- α-cristobalite SiO2(101) with 4.9 single silanols per nm², reaction O-SiH2(NEt2)* + O → O-SiH(NEt2)* + OH (hydrogen abstraction by a radical; following O-H* + SiH2(NEt2)2 → O-SiH2(NEt2)* + HNEt2; the grafted Si is bonded to one O of the surface), 1.63 nm² cell: ωB97M-V//r²SCAN+rVV10 with a CCSD(T) cluster correction (remark: not checked against measurements; a lower path may exist; a spin crossing wasn't calculated; the path was followed in a higher electronic state; the saddle may be that of another motion) overall barrier (largest rise from any state to a later one, desorption included) 6.20 eV